Ge4SeS3 [Pm], (103) surface, ending in GeSeS over Ge, from the bulk band edges by DFT-HSE06 -> EA 3.96 eV
Nd2AlGe6 (neodymium aluminum germanide) [C2/m, monoclinic], (001) surface plane, outermost layer 4 Ge, subsurface Al by DFT-r2SCAN -> specific surface energy 0.93 J m-2
phosphorus pentoxide [Pnma, orthorhombic] by r²SCAN+rVV10 -> stacking period per layer in the parent crystal 4.55 Å, minimum interlayer atom–atom distance 2.79 Å
monoclinic hafnium oxide, substitutional F on the O site complexed with substitutional N on the O site by DFT-HSE06 (remark: F_O–N_O(+6) may not be converged) -> net spin magnetic moment ms at defect charge +6 0 μB
Mg3ZnO4 [Pmmm], (001) surface, ending in half a plane of ZnO over MgO, from the bulk band edges by DFT-HSE06 -> ionization potential (IP) 6.39 eV
CsGdS2 (cesium gadolinium sulfide) [R-3m, rhombohedral], (10-14) surface plane, outermost layer S, subsurface CsGd by r²SCAN+rVV10 -> magnetization integrated within the sphere around each topmost Gd atom 6.96 μB
MgCd4Te5 (magnesium cadmium telluride) [R3m, rhombohedral], Cd monovacancy, Wyckoff position 3a (0, 0, 0.2) by r²SCAN+rVV10 with HSE06 band edges -> transition level ε(2+/0) measured from the VBM 0.12 eV, transition level ε(2+/0) measured down from the CBM 1.67 eV, transition level ε(-/2-) measured from the VBM 0.86 eV, transition level ε(-/2-) measured down from the CBM 0.92 eV
AuIn4S3 [Pmmn], (010) surface, ending in half a plane of In over S by r²SCAN+rVV10 -> WF 4.91 eV
Hf2ON2 [I4/mmm, tetragonal], N-on-O antisite defect by r²SCAN with HSE06 band edges -> transition level ε(0/-) measured from the VBM 0.87 eV, transition level ε(0/-) measured down from the CBM 2.15 eV
half-Heusler ErPtSb, (100) surface plane, outermost layer ErSb, subsurface Pt by DFT-r2SCAN -> WF 3.08 eV
PdSbSe [P213, cubic], (110) surface plane, outermost layer Se, subsurface Pd2SbSe by DFT-r2SCAN -> specific surface energy 0.72 J m-2
ilmenite-type MgGeO3 [R-3], (0001) surface, ending in Mg over 3 O, from the bulk band edges by DFT-HSE06 -> EA 0.74 eV
Nd2TeS2 [P-3m1, trigonal], (0001) surface plane, outermost layer S, subsurface Nd, from the bulk band edges by r²SCAN+rVV10 (remark: 4f levels left out) -> EA 4.05 eV
brannerite-type CdV2O6 [C2/m], F on O's site, site 4i at 0.33 0 0.87 by r²SCAN with HSE06 band edges (remark: further charges may be stable) -> zero-phonon transition energy for hole capture by the q = 0 defect 2.36 eV, relaxation energy E_rel (hole capture, initial charge 0) 0.45 eV, mean phonon energy Eph for capture of a hole by the 0 charge state 91 meV, HR factor S, lower limit (h⁺ capture, charge state 0) 4.9, classical barrier height Eb for nonradiative h⁺ capture at q = 0 2.04 eV, free-to-bound emission peak (radiative hole capture, initial q = 0) 1.91 eV
strontium germanate [Pm-3m, cubic], (211) surface plane, outermost layer a half layer of O, subsurface SrGeO by DFT-r2SCAN -> change in distance of the outermost O atoms from the slab midplane on relaxation 0.38 Å
Rb2TbScTe4 (rubidium terbium scandium telluride) [P2/m, monoclinic], substitutional Mg on the Tb site by r²SCAN+rVV10 with HSE06 band edges (remark: further charges may be stable; 4f levels left out) -> transition level ε(0/-) measured from the VBM 0.12 eV, transition level ε(0/-) measured down from the CBM 1.60 eV